Task: estimate the DFT (r2SCAN) result for rhombohedral Mg2CoCr3S8 [#166].
Answer: root-mean-square displacement of magnesium along the c axis at 298 K 0.088 Å, rms displacement of Mg perpendicular to c at 298 K 0.092 Å, root-mean-square displacement of cobalt along the c axis at 298 K 0.070 Å, rms displacement of Co perpendicular to c at 298 K 0.073 Å, root-mean-square displacement of chromium along the c axis at 298 K 0.077 Å and rms displacement of Cr perpendicular to c at 298 K 0.077 Å

Q: What does DFT (r2SCAN) give for cubic Cd3BeS4 [#215]?
A: The highest longitudinal-optic (LO) polar mode frequency is 492 cm^-1.

Q: What does DFT (r2SCAN) give for triclinic Lu3CuO6 [#2] (remark: without LO-TO splitting)?
A: The highest Γ-point phonon frequency is 649 cm^-1.

Task: estimate the DFT (r2SCAN) result for hexagonal La3MnAlS7 [#173].
Answer: root-mean-square displacement of lanthanum along the c axis at 298 K 0.102 Å, rms displacement of La perpendicular to c at 298 K 0.088 Å, root-mean-square displacement of manganese along the c axis at 298 K 0.098 Å, rms displacement of Mn perpendicular to c at 298 K 0.103 Å, root-mean-square displacement of aluminum along the c axis at 298 K 0.081 Å and rms displacement of Al perpendicular to c at 298 K 0.095 Å